First-principles data

Task: estimate the PBEsol result for Cu2UP2O10 [No. 12] (+2% equibiaxial strain in (010)).
Answer: maximum local spin moment 0.610 μ_B, strain energy per atom 4.333 meV/atom and ⟨σ∥⟩ (tension positive) 2.564 GPa

Task: estimate the PBEsol result for CsNa2Au3Sb2 [R-3m].
Answer: lowest optical phonon frequency at Γ (imaginary shown as negative) 32.57 cm-1, absorption edge at α = 10 μm⁻¹ 0.903 eV, optical reflectivity at a wavelength of 589 nm 49.18 %, n(589 nm) 3.026, k (589 nm) 2.758 and n(193 nm) 1.255

Task: estimate the HSE06 result for ordered SrZr0.5Hf0.5O3 [No. 12].
Answer: computed minimum direct band gap 5.508 eV

Q: What does OFR2 give for W2IrRh3Al2 [Cmcm] (remark: doubtful: it includes the strain energy of another functional's geometry)?
A: The configurational energy (I4mm ordering taken as zero) is -0.719 meV/atom.